Relaxed structures from a DFT study of As on Si's site next to F on C's site in SiC (P63mc); 4H polytype, on the C site with 4 Si at 1.89 Å and the Si site with 4 C at 1.89 to 1.90 Å

They can include metastable forms, forms that only their symmetry keeps from distorting, and reference structures, such as a clean host or a free molecule. Many lattices were held, and may come from another functional. Learned potentials proposed many of the starting structures, and made any amorphous part.

A supercell with the defect (1 As, 79 C, 1 F and 79 Si atoms, charge +2), relaxed in r2SCAN:
160
Lattice="-6.1558 10.6622 0 7.6948 -2.6655 -10.0772 -12.3116 -5.3311 0" pbc="T T T"
Si 0.004 -5.33 -10.071
Si -4.629 -2.692 -10.064
Si -1.527 -2.688 -10.062
Si 1.54 -2.667 -10.075
Si -6.163 -0.013 -10.068
Si -3.076 -0.01 -10.075
Si 0.011 -0.009 -10.067
Si -4.613 2.686 -10.061
Si -1.538 2.687 -10.063
Si 1.541 2.666 -10.075
Si -3.078 5.341 -10.074
C -6.163 -5.327 -8.193
C -3.073 -5.326 -8.191
C -7.695 -2.667 -8.191
C -4.619 -2.668 -8.183
C -1.535 -2.667 -8.182
C 1.538 -2.664 -8.187
C 4.61 -2.664 -8.191
C -9.231 -0.008 -8.194
C -6.153 0.001 -8.189
C -3.077 0 -8.198
C -0.001 0.001 -8.189
C 3.076 0 -8.19
C -10.773 2.666 -8.168
C -7.689 2.667 -8.191
C -4.616 2.667 -8.185
C -1.539 2.664 -8.187
C 1.539 2.663 -8.189
C -6.154 5.332 -8.185
C -3.079 5.333 -8.187
C -0.002 5.323 -8.191
Si -4.618 -6.187 -7.595
Si -6.16 -3.55 -7.558
Si 0.003 -3.553 -7.552
Si -3.075 -3.548 -7.556
Si -7.69 -0.896 -7.563
Si -4.616 -0.89 -7.558
Si -1.537 -0.889 -7.557
Si 1.538 -0.889 -7.556
Si 4.611 -0.886 -7.563
Si -9.21 1.76 -7.6
Si -6.152 1.776 -7.556
Si -3.079 1.776 -7.557
Si 0 1.776 -7.556
Si 3.077 1.776 -7.559
Si -7.691 4.447 -7.562
Si -4.617 4.446 -7.554
Si -1.547 4.439 -7.559
Si 1.539 4.435 -7.563
Si -3.084 7.108 -7.556
Si -0.026 7.092 -7.598
C -7.696 -6.218 -5.665
C -9.233 -3.555 -5.663
C -6.154 -3.551 -5.664
C -3.078 -3.546 -5.663
C -10.773 -0.895 -5.664
C -7.69 -0.892 -5.67
C -4.619 -0.884 -5.666
C -1.542 -0.884 -5.666
C 1.538 -0.888 -5.662
C -12.329 1.758 -5.665
C -9.217 1.761 -5.667
C -6.164 1.781 -5.661
C -3.085 1.775 -5.666
C -0.003 1.776 -5.664
C -7.694 4.448 -5.665
C -4.617 4.444 -5.661
C -1.547 4.435 -5.666
C -10.772 4.462 -5.67
C -6.154 7.111 -5.659
C -3.073 7.109 -5.658
Si -10.773 2.655 -5.443
Si -9.228 -0.033 -5.051
Si -6.175 -5.315 -5.044
Si -7.696 -2.668 -5.041
Si -4.617 -2.657 -5.04
Si -1.533 -2.656 -5.04
Si -6.156 0.002 -5.04
Si -3.08 0.001 -5.039
Si -0.002 0 -5.039
Si 3.072 0.002 -5.04
Si -7.688 2.682 -5.049
Si -4.618 2.667 -5.042
Si -1.545 2.655 -5.039
Si 1.537 2.652 -5.037
Si -6.148 5.338 -5.039
Si -3.078 5.33 -5.039
Si -0.008 5.294 -5.049
Si -9.212 5.353 -5.043
Si -4.615 8 -5.039
Si -1.546 8.009 -5.048
C -7.693 -2.662 -3.154
C -4.618 -2.647 -3.152
C -12.365 -0.088 -3.162
C -9.187 -0.074 -3.165
C -6.162 0.009 -3.153
C -3.085 0 -3.151
C 0 0 -3.15
C -1.556 2.641 -3.151
C -13.803 2.661 -3.156
C -7.741 2.67 -3.156
C -4.63 2.666 -3.153
C -3.074 5.33 -3.151
C -12.333 5.388 -3.151
C -9.2 5.403 -3.151
C -7.681 8.024 -3.152
C -9.232 -5.334 -3.149
C -10.774 -2.682 -3.148
F -10.757 3.399 -3.087
C -6.152 5.337 -3.15
C -4.604 7.994 -3.149
As -10.78 0.875 -2.56
Si -10.777 -4.453 -2.517
Si -7.717 -4.409 -2.515
Si -12.327 -1.832 -2.512
Si -9.231 -1.815 -2.511
Si -6.159 -1.768 -2.517
Si -3.075 -1.766 -2.519
Si -13.853 0.869 -2.509
Si -7.695 0.879 -2.51
Si -4.619 0.889 -2.519
Si -1.547 0.875 -2.519
Si -3.081 3.548 -2.519
Si -15.392 3.558 -2.514
Si -6.148 3.564 -2.514
Si -4.609 6.217 -2.517
Si -10.77 6.262 -2.509
Si -7.66 6.27 -2.517
Si -6.144 8.896 -2.518
Si -12.459 3.704 -2.447
Si -9.077 3.716 -2.447
C -10.771 -4.449 -0.619
C -12.314 -1.793 -0.623
C -9.231 -1.788 -0.623
C -6.157 -1.775 -0.623
C -13.844 0.882 -0.623
C -10.773 0.853 -0.576
C -7.701 0.887 -0.623
C -4.62 0.889 -0.625
C -1.54 0.882 -0.62
C -15.383 3.549 -0.625
C -12.307 3.557 -0.625
C -9.233 3.561 -0.626
C -6.159 3.553 -0.625
C -3.08 3.551 -0.627
C -13.849 6.221 -0.622
C -10.771 6.226 -0.62
C -7.69 6.224 -0.624
C -4.614 6.216 -0.625
C -9.233 8.886 -0.624
C -6.151 8.885 -0.62
Si -10.771 -2.671 -0.003
Si -3.083 0 -0.006
Si -0.001 -0.002 -0.005
Si -4.617 2.663 0
Si -1.546 2.659 -0.005
Si -15.386 5.33 -0.003
Si -3.08 5.324 -0.001
Si -7.694 7.999 -0.004
Si -4.615 7.989 -0.007
